| compound | symmetry | theory | formation energy [eV per atom] |
|---|---|---|---|
| rhombohedral ZnRh₂Sr₃ | R3̄c, No. 167 | r²SCAN | -0.3 |